formula	system	theory	remark	result
a-HfO2 with an OH site density of 6.7 sites/nm²	reaction Hf(NMe2)4 → HfC8H24N4(H)* (in which the surface's O-H bond parts, with what it took from the surface in brackets; Hf(NMe2)4 = tetrakis(dimethylamido)hafnium) at a full inhibitor layer of chlorotrimethylsilane (bound by SiMe3Cl + H* → SiC3H9* + HCl; 2.5 per nm²), less one molecule per cell,, A = 1.19 nm², P = 10 Pa	transition-state theory on r2SCAN+rVV10	not checked against measurements; one patch of a glass that a learned potential made; with estimated vibrations	log10 of the prefactor of the reaction from the adsorbed state in s⁻¹ (250 °C) 9.9; log10 of the rate constant of the reaction from the adsorbed state in s⁻¹ (250 °C) 8.1
clean Ru(0001) surface	reaction Ru(PhEt)(Et-chd) → Ru(PhEt)* + Et-chd* (Ru(PhEt)(Et-chd) = (1-ethyl-1,4-cyclohexadiene)(ethylbenzene)ruthenium) at a full inhibitor layer of acetylacetone (enol) (bound by Hacac → C5H7O2* + ½ H2; 2.5 per nm²), A = 1.57 nm², P = 10 Pa	transition-state theory on r2SCAN+rVV10	not checked against measurements; from a constrained structure, not a true saddle; the inhibitors move aside, over an unknown barrier; with estimated vibrations	log10 of the prefactor of the reaction from the adsorbed state in s⁻¹ (250 °C) 15.0; log10 of the rate constant of the reaction from the adsorbed state in s⁻¹ (250 °C) -23.7
clean TiN(100)	reaction Mo(PhEt)2 → Mo(PhEt)* + PhEt* (Mo(PhEt)2 = bis(ethylbenzene)molybdenum) at a full inhibitor layer of butanal (bound by butanal → C4H7O* + ½ H2; 5.6 per nm²), less one molecule per cell,, A = 1.78 nm², P = 10 Pa	transition-state theory on r2SCAN+rVV10	not checked against measurements; from a constrained structure, not a true saddle; with estimated vibrations	log10 of the prefactor of the reaction from the adsorbed state in s⁻¹ (250 °C) 12.8; log10 of the rate constant of the reaction from the adsorbed state in s⁻¹ (250 °C) -67.6
amorphous Al2O3 with 7.2 OH per nm²	reaction [C2H3O2]* + AlMe2(OiPr) → Me* + [C2H3O2]AlMe(OiPr)* (AlMe2(OiPr) = isopropoxodimethylaluminium) at a full inhibitor layer of acetic acid (bound by AcOH + OH* → C2H3O2* + H2O; 5.4 per nm²), 1.11 nm² cell, gas at 10 Pa	transition-state theory on r2SCAN+rVV10	not checked against measurements; one patch of a glass that a learned potential made; the reference layer relaxed to a lower form; the slab has a lower form; with estimated vibrations	log10 of the prefactor of the reaction from the adsorbed state in s⁻¹ (250 °C) 13.1; log10 of the rate constant of the reaction from the adsorbed state in s⁻¹ (250 °C) -8.6
methylated a-SiO2 slab modeling SiOCH, bearing 2.8 Si-CH3 groups and 1.4 OH groups per nm²	reaction [C4H10O3Si]H* + RuO4 → [C4H10O3Si]RuO3(OH)* at a full inhibitor layer of butyltrihydroxysilane (bound by Si(nBu)(OH)3 → SiC4H11O3* + H*; 2.8 per nm²), less one molecule per cell,, A = 1.45 nm², P = 10 Pa	transition-state theory on r2SCAN+rVV10	not checked against measurements; an unconfirmed saddle; one patch of a glass that a learned potential made; the slab may have a lower form; with estimated vibrations	log10 of the prefactor of the reaction from the adsorbed state in s⁻¹ (250 °C) 10.6; log10 of the rate constant of the reaction from the adsorbed state in s⁻¹ (250 °C) -1.6
clean W(110) surface	reaction HfCp2Me2 → Hf(C5H5)2Me* + Me* (HfCp2Me2 = bis(cyclopentadienyl)dimethylhafnium) at a full inhibitor layer of pyridine (bound by pyridine → C5H4N* + ½ H2; 4.7 per nm²), less one molecule per cell,, A = 1.48 nm², P = 10 Pa	transition-state theory on r2SCAN+rVV10	not checked against measurements; an unconfirmed saddle; with estimated vibrations	log10 of the prefactor of the reaction from the adsorbed state in s⁻¹ (250 °C) 10.0; log10 of the rate constant of the reaction from the adsorbed state in s⁻¹ (250 °C) -9.2
amorphous Si3N4 with 4.3 NH2 and 4.3 NH per nm²	reaction [C2H3O2]* + RuCpEt(CO)2 → [C2H3O2]Ru(C5H5)Et(CO)* + CO (RuCpEt(CO)2 = dicarbonyl(cyclopentadienyl)(ethyl)ruthenium) at a full inhibitor layer of acetic acid (bound by AcOH + NH2* → C2H3O2* + NH3; 4.3 per nm²), 1.16 nm² cell, gas at 10 Pa	transition-state theory on r2SCAN+rVV10	not checked against measurements; from a constrained structure, not a true saddle; its edge-sharing tetrahedra may be unusually reactive; one patch of a glass that a learned potential made; the slab has a lower form; with estimated vibrations	log10 of the prefactor of the reaction from the adsorbed state in s⁻¹ (250 °C) 10.3; log10 of the rate constant of the reaction from the adsorbed state in s⁻¹ (250 °C) -11.5
clean Cu(111) surface	reaction EtSH → SH* + C2H5* (EtSH = ethanethiol), A = 0.88 nm², P = 10 Pa	transition-state theory on r2SCAN+rVV10	this method missed its lab check on sticking probabilities; with estimated vibrations	log10 of the prefactor of the reaction from the adsorbed state in s⁻¹ (250 °C) 13.0; log10 of the rate constant of the reaction from the adsorbed state in s⁻¹ (250 °C) 4.2
Cu2O(100) with 5.6×10¹⁴ cm⁻² bridging OH (copper native oxide model)	reaction Hf(NMe2)4 → Hf(NMe2)3* + NMe2* (Hf(NMe2)4 = tetrakis(dimethylamido)hafnium) at a full inhibitor layer of aniline (bound by aniline + OH* → C6H6N* + H2O; 4.2 per nm²), less one molecule per cell,, A = 1.43 nm², P = 10 Pa	transition-state theory on r2SCAN+rVV10	not checked against measurements; from a constrained structure, not a true saddle; the top may be a constrained point on the way into the layer; with estimated vibrations	log10 of the prefactor of the reaction from the adsorbed state in s⁻¹ (250 °C) 8.8; log10 of the rate constant of the reaction from the adsorbed state in s⁻¹ (250 °C) -10.7
clean Mo(110) surface	reaction SiMe(NMe2)3 → SiMe(NMe2)2* + NMe2* (SiMe(NMe2)3 = tris(dimethylamino)(methyl)silane), A = 1.12 nm², P = 10 Pa	transition-state theory on r2SCAN+rVV10	this method missed its lab check on sticking probabilities; the saddle may be that of another motion	log10 of the prefactor of the reaction from the adsorbed state in s⁻¹ (250 °C) 12.7; log10 of the rate constant of the reaction from the adsorbed state in s⁻¹ (250 °C) 12.8; log10 of the reverse rate constant in s⁻¹ (250 °C) -4.8; log10 of the reaction probability per collision (250 °C) 0.0
4H-SiC(0001), with one H on each top Si atom	reaction Si-H* + MoO2Cl2 → Si-MoO2Cl* + HCl, 0.98 nm² cell, gas at 10 Pa	transition-state theory on r2SCAN+rVV10	this method missed its lab check on sticking probabilities; a lower path may exist; on the hexagonally stacked one of this polytype's two terraces; with estimated vibrations	log10 of the prefactor of the reaction from the adsorbed state in s⁻¹ (250 °C) 11.6; log10 of the rate constant of the reaction from the adsorbed state in s⁻¹ (250 °C) -13.6